First-principles data

Q: What does HSE06 give for a neutral Te-on-S antisite in Mg2STe (I-42d) (32-atom cell, from the pure elements)?
A: The formation energy is 1.2 eV.

Q: What does PBEsol give for FeCuO3 (R-3) (remark: not the ground state; without LO-TO splitting)?
A: The highest phonon wavenumber at q = 0 (without LO–TO splitting) is 617 cm-1.

Q: What does HSE06 give for a (100)-oriented surface of Ca₃N₂ (C2/m, monoclinic) (4.9 Å thick)?
A: The ionization potential is 2.8 eV.

Q: What does r2SCAN give for the (0001) surface of Mg3Bi2 (R-3c) (11.5 Å film)?
A: The ionization potential is 5.4 eV.

Q: What does vdW-DF2 give for Zn substituting for Fe in FePdNi2N (P4/mmm) (1 in 6) (remark: doubtful: it includes the strain energy of another functional's geometry)?
A: The substitution energy E_sub is 0.0 eV.

Task: estimate the HISS+SOC result for the (100) surface of AgTeI (C2/m) (10.9 Å film).
Answer: theoretical Eg (direct) 1.065 eV

Q: What does r2SCAN give for V substituting for Ti in Y2TiInN (P4/mmm) (25% V)?
A: The unit-cell parameter a is 4.915 Å, the unit cell dimension c is 4.127 Å, the mean distance between the dopant and its 2 nearest neighbours is 2.087 Å and the change in cell volume per atom is -0.622 %.

Task: estimate the HSE06 result for neutral interstitial H (Hᵢ) in As₃In₅Sb₂ (C2/m, monoclinic) (vs. pure elements, 30 atoms/cell) (remark: doubtful: it includes the strain energy of another functional's geometry).
Answer: formation energy 0.3 eV

Q: What does PBEsol+SOC give for Cr on the Si site (CrSi) in akimotoite (MgO₃Si) (R3̄, rhombohedral) (1/8 substitution)?
A: The total magnetic moment per cell is 1.999 μ_B and the largest single-site spin moment (m_max) is 1.918 μ_B.

Task: estimate the PBEsol result for C₄HfMoTa₂ (C2/m, monoclinic).
Answer: frequency of the lowest Γ-point optical mode (negative values denote imaginary frequencies) 63.78 cm-1

Q: What does vdW-DF2 give for a (112̄0)-oriented surface of Cd₄STe₄Zn (R3m, rhombohedral) (6.6 Å thick) (remark: doubtful: it includes the strain energy of another functional's geometry)?
A: The surface energy per unit area is 0.3 J m⁻².

Q: What does HSE06 give for a neutral N monovacancy (VN) (site 1 of 4) in AlN₆Sc₄Y (C2/m, monoclinic) (vs. pure elements, 36 atoms/cell) (remark: doubtful: it includes the strain energy of another functional's geometry)?
A: The formation energy is 3.5 eV.

Task: estimate the HSE06 result for a 2D sheet of MoTe₂.
Answer: heat of formation -0.3 eV/atom

Task: estimate the OFR2 result for a (110)-oriented surface of Cu₄Ni (I4/m, tetragonal) (4.0 Å thick) (remark: doubtful: it includes the strain energy of another functional's geometry).
Answer: surface energy per unit area 2.0 J m⁻²

Q: What does HLE16 give for a (010)-oriented surface of AlIn₃N₃P (Cm, monoclinic) (3.6 Å thick)?
A: The vacuum work function is 5.0 eV.

Task: estimate the r2SCAN result for a neutral Zn antisite on the Hf site (Zn_Hf) in Hf₂VZn (P4/mmm, tetragonal) (vs. pure elements, 32 atoms/cell) (remark: doubtful: the cells may be in different spin or electronic states, so their differences needn't come from the stated change).
Answer: formation energy -2.2 eV

Q: What does r2SCAN+D3(BJ) give for a (101̄0)-oriented surface of NO₂Zr₈ (P3̄m1, trigonal) (5.8 Å thick)?
A: The surface energy per unit area is 1.8 J m⁻².

Q: What does HSE06 give for Ni on the Rh site (NiRh) in Mg₂RhSn (P6₃/mmc, hexagonal) (1/8 substitution)?
A: The density of states within about 0.4 eV of the Fermi energy is 0.274 states/eV per atom.

Task: estimate the MS-B86bl result for a neutral Nb monovacancy (VNb) in NbO₄Ru (R3̄m, rhombohedral) (vs. pure elements, 24 atoms/cell) (remark: doubtful: it includes the strain energy of another functional's geometry).
Answer: formation energy 3.2 eV

Q: What does MS-B86bl give for Hf6ZrTiN2 (Fm-3m)?
A: The mean atomic volume is 18 Å^3/atom.

Q: What does HISS give for AlGaNi₈Sb₂Zr₄ (C2/m, monoclinic) (remark: doubtful: it includes the strain energy of another functional's geometry)?
A: The Zr₂Ni₄GaSb–Zr₂Ni₄AlSb mixing energy (P3̄m1 endmembers as reference) is -0.507 meV/atom.

Task: estimate the r2SCAN+SOC result for the (110) surface of VIr2Zn (P4/mmm) (7.9 Å film).
Answer: surface energy per unit area 2.6 J m⁻²

Q: What does HSE06 give for a neutral Cs monovacancy (VCs) in CsTe₄ (P2₁/c, monoclinic) (supercell size: 40 atoms, chemical potential limit: Cs-rich) (remark: doubtful: it includes the strain energy of another functional's geometry)?
A: The formation energy is 3.0 eV.

Task: estimate the PBEsol result for a neutral Cu interstitial in TiV2MoO10 (P4) (28-atom cell, from the pure elements).
Answer: formation energy 0.4 eV